crystal, case, functional, remark, C_Q (e²qQ/h) of ¹¹⁵In [MHz], electric-field-gradient (EFG) asymmetry η
InGaZnO4 quenched into the amorphous state at 3 K ps⁻¹, "In atom (bonded to 6 O; 2.77 Å from the defect) at interstitial H (charge +1; as a hydroxyl; nearest metals Zn at 2.4 Å, In at 2.6 Å, In at 2.7 Å, In at 2.8 Å and In at 2.8 Å)", r²SCAN, "such values missed their lab check, which had only other elements; a learned potential made the glass", -204, 0.24